formula  symmetry  system  method  remark  result
stannite CdCu2SiTe4  I-42m  free holes  HSE06 + spin-orbit coupling  -  Seebeck coefficient at 900 K (doping 1e+18 per cm³) 592 μV/K; Seebeck coefficient at 900 K (doping 1e+19 per cm³) 403 μV/K; Seebeck coefficient at 900 K (doping 1e+20 per cm³) 218 μV/K; Seebeck coefficient at 900 K (doping 1e+21 per cm³) 92 μV/K
Zn2Cu2Ca3P4  P-3m1  free holes  HSE06 + spin-orbit coupling  -  Seebeck coefficient at 900 K (doping 1e+18 per cm³) 244 μV/K; Seebeck coefficient at 900 K (doping 1e+19 per cm³) 336 μV/K; Seebeck coefficient at 900 K (doping 1e+20 per cm³) 164 μV/K
HgAg2GeS4  Pc  free holes  HSE06 + spin-orbit coupling  -  Seebeck coefficient at 900 K (doping 1e+18 per cm³) 733 μV/K; Seebeck coefficient at 900 K (doping 1e+19 per cm³) 535 μV/K; Seebeck coefficient at 900 K (doping 1e+20 per cm³) 340 μV/K; Seebeck coefficient at 900 K (doping 1e+21 per cm³) 163 μV/K
GaYTe3  Ama2  electron carriers  HSE06 + spin-orbit coupling  -  Seebeck coefficient at 900 K (doping 1e+18 per cm³) -500 μV/K; Seebeck coefficient at 900 K (doping 1e+19 per cm³) -341 μV/K; Seebeck coefficient at 900 K (doping 1e+20 per cm³) -182 μV/K; Seebeck coefficient at 900 K (doping 1e+21 per cm³) -77 μV/K
Cs2CO3  Pnma  free holes  HSE06 + spin-orbit coupling  The holes are so heavy that they may hop rather than move in bands, which the calculation assumes  Seebeck coefficient at 900 K (doping 1e+18 per cm³) 817 μV/K; Seebeck coefficient at 900 K (doping 1e+19 per cm³) 618 μV/K; Seebeck coefficient at 900 K (doping 1e+20 per cm³) 419 μV/K; Seebeck coefficient at 900 K (doping 1e+21 per cm³) 216 μV/K
pyrochlore In2Pt2O7  -  electron carriers  r²SCAN + spin-orbit coupling  -  Seebeck coefficient at 900 K (doping 1e+18 per cm³) -869 μV/K; Seebeck coefficient at 900 K (doping 1e+19 per cm³) -671 μV/K; Seebeck coefficient at 900 K (doping 1e+20 per cm³) -473 μV/K; Seebeck coefficient at 900 K (doping 1e+21 per cm³) -278 μV/K
rock-salt CaO  Fm-3m  holes  HSE06 + spin-orbit coupling  -  Seebeck coefficient at 900 K (doping 1e+18 per cm³) 811 μV/K; Seebeck coefficient at 900 K (doping 1e+19 per cm³) 613 μV/K; Seebeck coefficient at 900 K (doping 1e+20 per cm³) 416 μV/K; Seebeck coefficient at 900 K (doping 1e+21 per cm³) 230 μV/K
rutile (TiO2)  -  electron carriers  r²SCAN + spin-orbit coupling  -  Seebeck coefficient at 900 K (doping 1e+18 per cm³) -864 μV/K; Seebeck coefficient at 900 K (doping 1e+19 per cm³) -666 μV/K; Seebeck coefficient at 900 K (doping 1e+20 per cm³) -468 μV/K; Seebeck coefficient at 900 K (doping 1e+21 per cm³) -272 μV/K
LiZnPO4·H2O  Pna21  electrons  r²SCAN + spin-orbit coupling  -  Seebeck coefficient at 900 K (doping 1e+18 per cm³) -557 μV/K; Seebeck coefficient at 900 K (doping 1e+19 per cm³) -360 μV/K; Seebeck coefficient at 900 K (doping 1e+20 per cm³) -175 μV/K
Ag2PO3F  C2/c  free holes  r²SCAN + spin-orbit coupling  The undoped crystal's own electrons and holes change the coefficient by 10 μV/K or more up to 10¹⁸ per cm³ at 900 K, and the second set's often at heavier doping and lower temperature too. Those values hang on the gap, and on giving electrons and holes the same relaxation time. r2SCAN usually makes a gap too narrow. HSE06 gives these bands a gap of 2.65 eV; The holes are so heavy that they may hop rather than move in bands, which the calculation assumes  Seebeck coefficient at 900 K (doping 1e+18 per cm³) 559 μV/K; Seebeck coefficient at 900 K (doping 1e+19 per cm³) 603 μV/K; Seebeck coefficient at 900 K (doping 1e+20 per cm³) 407 μV/K; Seebeck coefficient at 900 K (doping 1e+21 per cm³) 203 μV/K
V2Pd3S8  P-3m1  free holes  HSE06 + spin-orbit coupling  -  Seebeck coefficient at 900 K (doping 1e+18 per cm³) 768 μV/K; Seebeck coefficient at 900 K (doping 1e+19 per cm³) 570 μV/K; Seebeck coefficient at 900 K (doping 1e+20 per cm³) 372 μV/K; Seebeck coefficient at 900 K (doping 1e+21 per cm³) 183 μV/K
L-SbOF  -  free holes  HSE06 + spin-orbit coupling  -  Seebeck coefficient at 900 K (doping 1e+18 per cm³) 666 μV/K; Seebeck coefficient at 900 K (doping 1e+19 per cm³) 468 μV/K; Seebeck coefficient at 900 K (doping 1e+20 per cm³) 273 μV/K; Seebeck coefficient at 900 K (doping 1e+21 per cm³) 103 μV/K
BiCa2Ba2AsO  I4mm  free holes  r²SCAN + spin-orbit coupling  The undoped crystal's own electrons and holes change the coefficient by 10 μV/K or more up to 10¹⁹ per cm³ at 600 K and up to 10¹⁹ at 900 K, and the second set's often at heavier doping and lower temperature too. Those values hang on the gap, and on giving electrons and holes the same relaxation time. r2SCAN usually makes a gap too narrow. HSE06 gives these bands a gap of 0.39 eV  Seebeck coefficient at 900 K (doping 1e+18 per cm³) 11 μV/K; Seebeck coefficient at 900 K (doping 1e+19 per cm³) 145 μV/K; Seebeck coefficient at 900 K (doping 1e+20 per cm³) 139 μV/K
TiCaS3  Pnma  free holes  r²SCAN + spin-orbit coupling  The undoped crystal's own electrons and holes change the coefficient by 10 μV/K or more up to 10¹⁸ per cm³ at 600 K and up to 10¹⁹ at 900 K, and the second set's often at heavier doping and lower temperature too. Those values, of which some even have their sign reversed, hang on the gap, and on giving electrons and holes the same relaxation time. r2SCAN usually makes a gap too narrow. HSE06 gives these bands a gap of 1.00 eV  Seebeck coefficient at 900 K (doping 1e+18 per cm³) -37 μV/K; Seebeck coefficient at 900 K (doping 1e+19 per cm³) 218 μV/K; Seebeck coefficient at 900 K (doping 1e+20 per cm³) 248 μV/K; Seebeck coefficient at 900 K (doping 1e+21 per cm³) 126 μV/K
alpha-AlCaF5  -  free holes  HSE06 + spin-orbit coupling  The holes are so heavy that they may hop rather than move in bands, which the calculation assumes  Seebeck coefficient at 900 K (doping 1e+18 per cm³) 881 μV/K; Seebeck coefficient at 900 K (doping 1e+19 per cm³) 683 μV/K; Seebeck coefficient at 900 K (doping 1e+20 per cm³) 484 μV/K; Seebeck coefficient at 900 K (doping 1e+21 per cm³) 287 μV/K
BaAuP  P63/mmc  electrons  r²SCAN + spin-orbit coupling  The undoped crystal's own electrons and holes change the coefficient by 10 μV/K or more up to 10²⁰ per cm³ at 300 K, up to 10²⁰ at 600 K and up to 10²¹ at 900 K, and the second set's often at heavier doping and lower temperature too. Those values hang on the overlap, and on giving electrons and holes the same relaxation time. r2SCAN can close a real gap  Seebeck coefficient at 900 K (doping 1e+18 per cm³) -32 μV/K; Seebeck coefficient at 900 K (doping 1e+19 per cm³) -34 μV/K; Seebeck coefficient at 900 K (doping 1e+20 per cm³) -49 μV/K; Seebeck coefficient at 900 K (doping 1e+21 per cm³) -77 μV/K
Cs2Pt  P63/mmc  holes  r²SCAN + spin-orbit coupling  The undoped crystal's own electrons and holes change the coefficient by 10 μV/K or more up to 10¹⁸ per cm³ at 900 K, and the second set's often at heavier doping and lower temperature too. Those values hang on the gap, and on giving electrons and holes the same relaxation time. HSE06 gives these bands a gap of 2.17 eV; The holes are so heavy that they may hop rather than move in bands, which the calculation assumes  Seebeck coefficient at 900 K (doping 1e+18 per cm³) 506 μV/K; Seebeck coefficient at 900 K (doping 1e+19 per cm³) 703 μV/K; Seebeck coefficient at 900 K (doping 1e+20 per cm³) 509 μV/K; Seebeck coefficient at 900 K (doping 1e+21 per cm³) 311 μV/K
hexagonal GeSe  -  electron carriers  HSE06 + spin-orbit coupling  -  Seebeck coefficient at 900 K (doping 1e+18 per cm³) -100 μV/K; Seebeck coefficient at 900 K (doping 1e+19 per cm³) -137 μV/K; Seebeck coefficient at 900 K (doping 1e+20 per cm³) -238 μV/K; Seebeck coefficient at 900 K (doping 1e+21 per cm³) -114 μV/K
Al2BaTe4  P4/nbm  electron carriers  r²SCAN + spin-orbit coupling  -  Seebeck coefficient at 900 K (doping 1e+18 per cm³) -511 μV/K; Seebeck coefficient at 900 K (doping 1e+19 per cm³) -317 μV/K; Seebeck coefficient at 900 K (doping 1e+20 per cm³) -152 μV/K
BiLa3O7  Cmcm  electron carriers  HSE06 + spin-orbit coupling  -  Seebeck coefficient at 900 K (doping 1e+18 per cm³) -592 μV/K; Seebeck coefficient at 900 K (doping 1e+19 per cm³) -395 μV/K; Seebeck coefficient at 900 K (doping 1e+20 per cm³) -206 μV/K; Seebeck coefficient at 900 K (doping 1e+21 per cm³) -64 μV/K
AlGaMgS4  I-4  free holes  r²SCAN + spin-orbit coupling  -  Seebeck coefficient at 900 K (doping 1e+18 per cm³) 872 μV/K; Seebeck coefficient at 900 K (doping 1e+19 per cm³) 674 μV/K; Seebeck coefficient at 900 K (doping 1e+20 per cm³) 475 μV/K; Seebeck coefficient at 900 K (doping 1e+21 per cm³) 276 μV/K
UCdBa2O6  Fm-3m  electron carriers  r²SCAN + spin-orbit coupling  The undoped crystal's own electrons and holes change the coefficient by 10 μV/K or more up to 10¹⁹ per cm³ at 900 K, and the second set's often at heavier doping and lower temperature too. Those values, of which some even have their sign reversed, hang on the gap, and on giving electrons and holes the same relaxation time. r2SCAN usually makes a gap too narrow. HSE06 gives these bands a gap of 3.32 eV; The electrons are so heavy that they may hop rather than move in bands, which the calculation assumes  Seebeck coefficient at 900 K (doping 1e+18 per cm³) 836 μV/K; Seebeck coefficient at 900 K (doping 1e+19 per cm³) -548 μV/K; Seebeck coefficient at 900 K (doping 1e+20 per cm³) -413 μV/K; Seebeck coefficient at 900 K (doping 1e+21 per cm³) -208 μV/K
Ag3SeO4F  P-43m  electron carriers  HSE06 + spin-orbit coupling  -  Seebeck coefficient at 900 K (doping 1e+18 per cm³) -508 μV/K; Seebeck coefficient at 900 K (doping 1e+19 per cm³) -312 μV/K; Seebeck coefficient at 900 K (doping 1e+20 per cm³) -135 μV/K
monoclinic As2Te3  -  free holes  HSE06 + spin-orbit coupling  -  Seebeck coefficient at 900 K (doping 1e+18 per cm³) -81 μV/K; Seebeck coefficient at 900 K (doping 1e+19 per cm³) 340 μV/K; Seebeck coefficient at 900 K (doping 1e+20 per cm³) 264 μV/K; Seebeck coefficient at 900 K (doping 1e+21 per cm³) 118 μV/K
3R-MoSeS  -  electron carriers  r²SCAN + spin-orbit coupling  The undoped crystal's own electrons and holes change the coefficient by 10 μV/K or more up to 10¹⁸ per cm³ at 900 K, and the second set's often at heavier doping and lower temperature too. Those values hang on the gap, and on giving electrons and holes the same relaxation time. r2SCAN usually makes a gap too narrow. HSE06 gives these bands a gap of 1.34 eV  Seebeck coefficient at 900 K (doping 1e+18 per cm³) -480 μV/K; Seebeck coefficient at 900 K (doping 1e+19 per cm³) -576 μV/K; Seebeck coefficient at 900 K (doping 1e+20 per cm³) -385 μV/K; Seebeck coefficient at 900 K (doping 1e+21 per cm³) -195 μV/K
TiNa4O4  P-1  electron carriers  r²SCAN + spin-orbit coupling  -  Seebeck coefficient at 900 K (doping 1e+18 per cm³) -576 μV/K; Seebeck coefficient at 900 K (doping 1e+19 per cm³) -379 μV/K; Seebeck coefficient at 900 K (doping 1e+20 per cm³) -191 μV/K
Na2Cd(SO4)2  C2/c  holes  HSE06 + spin-orbit coupling  -  Seebeck coefficient at 900 K (doping 1e+18 per cm³) 788 μV/K; Seebeck coefficient at 900 K (doping 1e+19 per cm³) 590 μV/K; Seebeck coefficient at 900 K (doping 1e+20 per cm³) 392 μV/K; Seebeck coefficient at 900 K (doping 1e+21 per cm³) 193 μV/K
PdMgLa2O6  P21/c  electron carriers  HSE06 + spin-orbit coupling  -  Seebeck coefficient at 900 K (doping 1e+18 per cm³) -772 μV/K; Seebeck coefficient at 900 K (doping 1e+19 per cm³) -574 μV/K; Seebeck coefficient at 900 K (doping 1e+20 per cm³) -376 μV/K; Seebeck coefficient at 900 K (doping 1e+21 per cm³) -183 μV/K
eulytine (Bi4Si3O12)  -  free holes  HSE06 + spin-orbit coupling  -  Seebeck coefficient at 900 K (doping 1e+18 per cm³) 736 μV/K; Seebeck coefficient at 900 K (doping 1e+19 per cm³) 538 μV/K; Seebeck coefficient at 900 K (doping 1e+20 per cm³) 340 μV/K; Seebeck coefficient at 900 K (doping 1e+21 per cm³) 149 μV/K
PdGeSeS2  C2/m  electron carriers  HSE06 + spin-orbit coupling  -  Seebeck coefficient at 900 K (doping 1e+18 per cm³) -668 μV/K; Seebeck coefficient at 900 K (doping 1e+19 per cm³) -471 μV/K; Seebeck coefficient at 900 K (doping 1e+20 per cm³) -282 μV/K; Seebeck coefficient at 900 K (doping 1e+21 per cm³) -133 μV/K
MgLu2Ge2  P4/mbm  electron carriers  HSE06 + spin-orbit coupling  -  Seebeck coefficient at 900 K (doping 1e+18 per cm³) 7 μV/K; Seebeck coefficient at 900 K (doping 1e+19 per cm³) 7 μV/K; Seebeck coefficient at 900 K (doping 1e+20 per cm³) 7 μV/K; Seebeck coefficient at 900 K (doping 1e+21 per cm³) 7 μV/K
C6H10N3O6PZn  P-1  free holes  HSE06 + spin-orbit coupling  The holes are so heavy that they may hop rather than move in bands, which the calculation assumes  Seebeck coefficient at 900 K (doping 1e+18 per cm³) 766 μV/K; Seebeck coefficient at 900 K (doping 1e+19 per cm³) 568 μV/K; Seebeck coefficient at 900 K (doping 1e+20 per cm³) 368 μV/K; Seebeck coefficient at 900 K (doping 1e+21 per cm³) 162 μV/K